BaSI (010) (C2/m, monoclinic), 12.7 Å film; HSE06; calculated minimum direct band gap 2.665 eV